{"formula": "tetragonal Pb₃Sn₂SeTe₄", "sg": "I4/mmm, No. 139", "case": "(110) surface plane, slab thickness = 9.5 Å", "xc": "DFT-PBEsol", "CBM depth below vacuum [eV]": 3.9}